DFT results

## monoclinic AlLa3Sn (space group C2/m)
r2SCAN meta-GGA results
Fermi-level density of states: 0.55 per eV per atom